{"compound": "BiSbAs", "space_group": "Cm", "method": "r2SCAN+rVV10", "worst-axis resistivity scaling figure of merit ρ_0 × λ [×10⁻¹⁶ Ω m²]": 217}
{"compound": "Au6 Ni1", "space_group": "C2/m, monoclinic", "method": "DFT-r2SCAN", "worst-axis resistivity scaling figure of merit ρ_0 × λ [×10⁻¹⁶ Ω m²]": 17.4}